With AM05, we obtain for NaHClF (Pmn2₁, no. 31) an excess enthalpy over a mechanical mixture of Pnnm NaHF₂ and Pnnm NaHCl₂ of 14.83 meV atom⁻¹.
Calculations on IrB (P4/nmm, no. 129) with GGA-PBEsol yield an a-axis length of 2.845 angstrom, a lattice constant c of 5.206 angstrom, a ρ of 16.01 g cm⁻³, a ⟨d_NN⟩ of 2.068 angstrom and a shortest distance between iridium and a neighbouring atom of 2.125 angstrom.
With DFT-LDA, we obtain for Bi₄O₄TeS (Cmmm, no. 65) (remark: doubtful: the gap is so narrow that the bands may be inverted) a directionally averaged hole effective mass (harmonic mean) of 0.463 m_e.
Calculations on InAgSTe (I2₁2₁2₁, no. 24) with rev-vdW-DF2 yield a calculated bandgap of 0.19 eV.
With rev-vdW-DF2, we obtain for Ge₂SeTe (R3m, no. 160) an isotropic shear modulus μ (Hill approximation) of 14.44 GPa, a Young's modulus (Voigt–Reuss–Hill average) of 37.67 GPa, a C11 of 71.86 GPa, a C12 of 28.55 GPa and a C13 of 18.43 GPa.
Calculations on TiLi₂K₂Se₄ (C2/m, no. 12) with HSE yield a mean distance between the titanium site and the 6 closest atoms of 2.625 angstrom.
With r²SCAN, we obtain for Ir2SOCl2 (Pm) (remark: doubtful: it includes the strain energy of another functional's geometry) an excess enthalpy over a mechanical mixture of P3m1 IrSCl and P3m1 IrOCl of 3.912 meV atom⁻¹.
Calculations on WNb₄ (R3̄m, no. 166) with r²SCAN yield a ρ of 10.54 g cm⁻³, a ⟨d_NN⟩ of 2.804 angstrom, an a-axis length of 4.602 angstrom, a lattice constant c of 14.31 angstrom and a mean distance between the niobium site and the 14 closest atoms of 3.022 angstrom.
With GGA-PBEsol, we obtain for Ga₂GeTe (I4̄2d, no. 122) (remark: doubtful: the gap is so narrow that the bands may be inverted) an electron band mass of 0.02 m_e.
With HSE12s, we obtain for Al2B3As3Sb2 (Imm2) (at 16 GPa) a density of states N(E) averaged over approximately E_F ± 0.2 eV of 0.155 states/eV per atom.
Calculations on Ta₂BiInO₈ (P1̄, no. 2) with GGA-PBEsol yield an E_f of -2.33 eV atom⁻¹.
Calculations on TlAuBr₄ (C2/m, no. 12) (-2.25% biaxial strain in the (010) plane, other dimensions held) with SCAN yield a calculated lowest direct band-gap energy E_dir of 1.042 eV.
Calculations on InVO4 (Cmcm) with M05-2X yield a calculated lowest direct band-gap energy E_dir of 8.321 eV.
With GGA-PBEsol, we obtain for Mg2HgZn2Te5 (R3m) (+2.25% shear strain between [0001] and [11-20]) a lowest ω_opt(Γ) (< 0 if imaginary) of 16.05 cm-1.
Calculations on AuPdCuMg (Pmmm, no. 47) with r²SCAN yield a ρ(300 K) of 4.3 μΩ-cm.
With HSE, we obtain for Mg2CdHgTe4 (P3m1) a calculated lowest direct band-gap energy E_dir of 1.335 eV.
With MS1, we obtain for RhRbTe₂ (R3m, no. 160) an E_f of -0.71 eV atom⁻¹.
With DFT-LDA, we obtain for NiInSn (Ima2) (remark: doubtful: the cell and its end members may not have kept one structure) an excess enthalpy over a mechanical mixture of I4/mcm NiIn₂ and I4/mcm NiSn₂ of -21.70 meV atom⁻¹.
Calculations on Pt₂Ru (Immm, no. 71) with HSE (remark: without LO-TO splitting) yield a highest phonon wavenumber at q = 0 (without LO–TO splitting) of 170 cm-1.
With r²SCAN, we obtain for AlAgO₂ (P6₃/mmc, no. 194) (+2% biaxial strain in the (0001) plane) a strain energy E_s of 9.794 meV atom⁻¹ and a mean in-plane stress σ_∥ (positive = tensile) of 7.137 GPa.
Calculations on AgIrTi₄ (P4/mmm, no. 123) (at 4 GPa) with r²SCAN yield an a-axis length of 2.996 angstrom, a lattice constant c of 10.61 angstrom, a ρ of 8.569 g cm⁻³, a ⟨d_NN⟩ of 2.728 angstrom, a shortest Ti nearest-neighbour distance of 2.661 angstrom and a distance from titanium to the furthest atom in its first coordination sphere of 3.384 angstrom.
With r²SCAN+D4, we obtain for AlMgBa₂BO₆ (R3m, no. 160) an average ε_∞ of 3.393, an orientationally averaged refractive index in the long-wavelength limit of 1.842 and a linear birefringence (e-ray index minus o-ray index) of -0.041.
Calculations on AgAuRb₂S₂ (C2/m, no. 12) with PBE0 yield a calculated lowest direct band-gap energy E_dir of 3.238 eV.
Calculations on In₂AuPt (P3̄m1, no. 164) with r²SCAN yield a ρ(300 K) of 7.8 μΩ-cm.